DFT results

According to PBE, GaLi₃ [Fm3̄m, no. 225] has a magnetic moment of 0.00 Bohr magnetons per atom. At the r2SCAN level, FeNaS₂ [P2₁/c, no. 14] shows a magnetic moment of 0.00 Bohr magnetons per atom. At the r²SCAN+U level, VLi₂SiO₅ [C2/m, no. 12] shows a magnetic moment of 0.00 Bohr magnetons per atom. At the r2SCAN level, ReMnAl4 [P6422] shows a magnetic moment of 0.36 Bohr magnetons per atom.